Simulation summary

GaAl4P5 [I-4m2], -1% biaxial strain in the (001) plane by PBE → lowest ω_opt(Γ) (< 0 if imaginary) 84.71 cm-1, mean high-frequency relative permittivity 8.586, static refractive index n(0) averaged over directions 2.930
trigonal Ge3Si [P3m1], [1-100], [0001] shear strain component = +3.6% by Tersoff (force field) → lowest ω_opt(Γ) (< 0 if imaginary) 117.5 cm-1
monoclinic SnCO4 [C2/m] by SevenNet-0 (machine-learned potential) → lowest ω_opt(Γ) (< 0 if imaginary) -198.2 cm-1
cubic dicobalt silicide [Fm-3m] by PBE → lowest ω_opt(Γ) (< 0 if imaginary) 237.1 cm-1
cubic Sc3BSn [Pm-3m] by PET-OMat-S (machine-learned potential) → lowest ω_opt(Γ) (< 0 if imaginary) 126.7 cm-1
WMoSe4 [P-6m2], -2.25% uniaxial strain along [0001], other dimensions held by PBE+D3(BJ) → lowest ω_opt(Γ) (< 0 if imaginary) 33.39 cm-1, mean high-frequency relative permittivity 14.34, static refractive index n(0) averaged over directions 3.787
GeSi3 [R3m], -1% biaxial strain in the (0001) plane by PET-OMat-S (machine-learned potential) → lowest ω_opt(Γ) (< 0 if imaginary) 95.62 cm-1
MoSiC2 [P3m1] by MACE-MPA-0 (machine-learned potential) → lowest ω_opt(Γ) (< 0 if imaginary) -95.96 cm-1
trigonal Cd2HgS2Se [P3m1] by PBE → lowest ω_opt(Γ) (< 0 if imaginary) 23.52 cm-1
Au2Cu2In3Sn [Pmm2] by SevenNet-0 (machine-learned potential) → lowest ω_opt(Γ) (< 0 if imaginary) 14.83 cm-1
trigonal GeBi2Sb2S7 [P3m1] by rVV10 → lowest ω_opt(Γ) (< 0 if imaginary) -45.55 cm-1
trigonal Al2NP [P3m1], uniaxially strained by +2.4% along [1-100] by PW91 (remark: doubtful: the k-mesh, or the interpolation on it, may be too coarse) → lowest ω_opt(Γ) (< 0 if imaginary) 147.1 cm-1
CSi3 [P-4m2] by PBE → lowest ω_opt(Γ) (< 0 if imaginary) 189.1 cm-1
trigonal InGa4AlAs6 [P3m1] by SevenNet-l3i5 (machine-learned potential) → lowest ω_opt(Γ) (< 0 if imaginary) 33.36 cm-1
orthorhombic TaW2 [Fmmm] by PBEsol → lowest ω_opt(Γ) (< 0 if imaginary) 120.1 cm-1
cubic Ta3Ag [Pm-3m] by r2SCAN → lowest ω_opt(Γ) (< 0 if imaginary) 117.8 cm-1
Sc3In2N5 [C2/m] by PET-OMat-S+D3(BJ) (machine-learned potential) → lowest ω_opt(Γ) (< 0 if imaginary) 115.9 cm-1
C, sheet, -3% uniaxial strain along a shortest lattice vector by GFN1-xTB (tight binding) → lowest ω_opt(Γ) (< 0 if imaginary) 752.5 cm-1
TiSiO4 [I-4] by PBEsol → lowest ω_opt(Γ) (< 0 if imaginary) 20.27 cm-1, mean high-frequency relative permittivity 2.598, static refractive index n(0) averaged over directions 1.612, birefringence Δn (n_e − n_o) 0.000
tetragonal NaBiHf2O6 [P4mm] by MACE-MPA-0 (machine-learned potential) → lowest ω_opt(Γ) (< 0 if imaginary) -31.85 cm-1
tetragonal Al2PAs [P-4m2] by rev-vdW-DF2 → lowest ω_opt(Γ) (< 0 if imaginary) 118.3 cm-1
monteponite (cadmium monoxide), +1.6% axial strain along [110] at fixed cross-section by PBE → lowest ω_opt(Γ) (< 0 if imaginary) 211.2 cm-1
Al2SeS, sheet by PBEsol → lowest ω_opt(Γ) (< 0 if imaginary) 69.29 cm-1
orthorhombic K3PS2Se2 [Fmm2] by PBE → lowest ω_opt(Γ) (< 0 if imaginary) 57.71 cm-1, mean high-frequency relative permittivity 3.739